Formula & Space group & Method & Largest d for like polarisations at 1064 nm [pm/V] & Powder's d at 1064 nm [pm/V] & Phase-matched d²/n³ at 1064 nm [pm²/V²] & Phase-matched effective d at 1064 nm in the best direction [pm/V] \\
\hline
Na$_{2}$MgSiO$_{4}$ & Pc & at 1064 nm, r2SCAN carried to HSE06's gap by Miller's rule & 0.35 & 0.18 & 0.00 & 0.00 \\
Cd$_{2}$B$_{5}$O$_{9}$At·H$_{2}$O & P1 & at 1064 nm, r2SCAN carried to HSE06's gap by Miller's rule & 5.53 & 3.32 & 1.64 & 3.23 \\
SrNb2V2O11 & Cm & at 1064 nm, r2SCAN carried to HSE06's gap by Miller's rule & 2.99 & 1.60 & 0.19 & 1.24 \\
Rb2LiPO4 & Cmc21 & at 1064 nm, r2SCAN carried to HSE06's gap by Miller's rule & 0.87 & 0.59 & 0.00 & 0.00 \\
Rb$_{2}$KZrOF$_{5}$ & I4mm & at 1064 nm, r2SCAN carried to HSE06's gap by Miller's rule & 0.90 & 0.76 & 0.06 & 0.43 \\